DFT results

## Na3Y2TiSe6 [P-3m1]
r2SCAN meta-GGA results
remark: the magnetic order is undecided
net magnetization: 0.00 μB per atom

## Mg$_{2}$Pd$_{2}$InSb$_{3}$ [P6$_{3}$mc]
r2SCAN+rVV10 results
E$_{f}$: -0.51 eV per atom

## TiSn$_{3}$O$_{5}$ [C2/m]
r2SCAN+rVV10 results
volume: 15.4 Å³ per atom

## CaPd$_{5}$C$_{3}$ [P2$_{1}$/c]
r2SCAN meta-GGA results
E$_{f}$: -0.16 eV per atom

## CoNiPd$_{2}$ [P4/mmm]
r2SCAN meta-GGA results
E$_{f}$: 0.05 eV per atom

## SiTe$_{4}$ [P$\bar{4}$]
HSE06 hybrid DFT results
theoretical band gap: 1.03 eV

## In7Si [Im-3m]
r2SCAN meta-GGA results
net magnetization: 0.00 μB per atom

## Mn5Rh4Pt [R-3m]
r2SCAN meta-GGA results
volumetric mass density: 10.30 g cm⁻³
energy relative to the most stable decomposition products: 0 meV atom⁻¹
cohesive energy (E$_{coh}$): 4.86 eV per atom
N(E$_{F}$): 0.52 per eV per atom

## LaCuZrN2 [P-1]
r2SCAN meta-GGA results
volume: 15.2 Å³ per atom

## VCrCo$_{2}$Si$_{2}$ [P$\bar{6}$2m]
r2SCAN meta-GGA results
E$_{f}$: -0.41 eV per atom

## BaSi$_{2}$ [P4$_{2}$/nmc]
LAK results
net magnetization: 0.00 μB per atom

## LiCa$_{3}$Ni$_{2}$N$_{3}$ [Cccm]
r2SCAN meta-GGA results
E$_{f}$: -0.76 eV per atom

## Cu$_{4}$SiO$_{6}$ [I$\bar{4}$2d]
HSE06 hybrid DFT results
mean altermagnetic spin-splitting energy calculated with the HSE06 hybrid functional: 0.183 eV

## SrIn$_{2}$GeO$_{6}$ [Cmc2$_{1}$]
r2SCAN meta-GGA results
volume: 14.1 Å³ per atom

## Ba$_{3}$RhNb$_{4}$O$_{15}$ [P4/mbm]
r2SCAN meta-GGA results
remark: the magnetic order is undecided
net magnetization: 0.04 μB per atom

## Rh$_{2}$RuTe$_{6}$ [Pbca]
r2SCAN+rVV10 results
net magnetization: 0.00 μB per atom

## Fe3Co4Zn [P4/mbm]
r2SCAN meta-GGA results
net magnetization: 1.88 μB per atom

## Cs$_{4}$(CN)I$_{3}$ [Cm]
diffusion Monte Carlo on cohesion (with LDA's fixed nodes, against r2SCAN) results
ΔE$_{coh}$ (DMC − DFT): 0.14 eV per atom

## Cu$_{3}$Pt$_{2}$AlIr$_{6}$S$_{16}$(100) [I$\bar{4}$2m]
r2SCAN meta-GGA results
surface energy σ: 0.91 J m-2

## VNi3P3 [P21/m]
r2SCAN+rVV10 results
volume: 12.0 Å³ per atom

## Ge$_{2}$Se$_{5}$ [C2/c], no spin
r2SCAN+rVV10 results
volume: 31.1 Å³ per atom

## Ti2W3Ni [P4/mmm]
derived from VASP (BEEF-vdW) and from the RPA on formation and cohesion (on r2SCAN's orbitals) results
unsigned error in the DFT E$_{form}$ relative to RPA: 0.05 eV per atom

## YCo$_{2}$GaO$_{5}$ [P6$_{3}$/mmc]
r2SCAN meta-GGA results
K$_{0}$: 161 GPa

## Fe4CoNiPd2Al8 [I4/mmm]
r2SCAN meta-GGA results
volume: 12.6 Å³ per atom

## RhVS$_{4}$ [P4$_{1}$]
HSE06+D3 results
theoretical lowest direct bandgap: 1.55 eV
volumetric mass density: 4.73 g cm⁻³

## Ta$_{3}$Si [Cmcm]
r2SCAN meta-GGA results
volumetric mass density: 13.95 g cm⁻³
cohesive energy (E$_{coh}$): 7.44 eV per atom
N(E$_{F}$): 0.509 per eV per atom
experimental value: Ta3Si (PTi3 type, P42/n): density = 14.11 g/cm³

## Mn$_{2}$AlSi [I4/mmm]
r2SCAN meta-GGA results
volumetric mass density: 5.32 g cm⁻³
cohesive energy (E$_{coh}$): 3.99 eV per atom
N(E$_{F}$): 0.618 per eV per atom

## Sc$_{11}$TiCo$_{7}$B$_{16}$ [P6/mmm]
r2SCAN meta-GGA results
modulus of elasticity in shear: 85 GPa
Young's modulus: 217 GPa

## Nb$_{2}$Mn$_{3}$Ga [P6$_{3}$/mmc]
r2SCAN meta-GGA results
volumetric mass density: 7.90 g cm⁻³
energy relative to the most stable decomposition products: 12 meV atom⁻¹
cohesive energy (E$_{coh}$): 4.42 eV per atom
N(E$_{F}$): 0.57 per eV per atom

## Cs$_{2}$HgP(10$\bar{1}$4) [R$\bar{3}$m]
r2SCAN+rVV10 results
surface energy σ: 0.28 J m-2

## In2SiTe5 [P21/c]
r2SCAN+rVV10 results
volumetric mass density: 5.32 g cm⁻³
energy relative to the most stable decomposition products: 58 meV atom⁻¹
cohesive energy (E$_{coh}$): 3.09 eV per atom

## Ni3Ga2Sb4 [P21/m]
r2SCAN+rVV10 results
E$_{f}$: -0.24 eV per atom